Task: estimate the r2SCAN + T-matrix and Boltzmann transport result for a P atom occupying an Al lattice site (P_Al) in AlN (charge state -2, off-center P, free-carrier scattering neglected, defect concentration 1×10²⁰ cm⁻³) (remark: this method missed its lab check on dopants that give free carriers; the defect's scattering is probably a little low).
Answer: lattice thermal conductivity at 300 K (perpendicular to c) 94.4 W/(m K) and lattice thermal conductivity at 300 K (along c) 102 W/(m K)